Na3H2F (space group Immm) by DFT-PBEsol → static dielectric constant κ 7.8
BaSr5Si2O10 (space group Fmm2), -3.6% biaxial strain in (001), no Poisson relaxation by DFT-PBEsol → static dielectric constant κ 16.7
GaAlB2P4 (space group Amm2) by DFT-PBEsol (remark: doubtful) → static dielectric constant κ 11.7
In4SiGe3O14 (space group R-3m) by DFT-PBEsol → static dielectric constant κ 22.8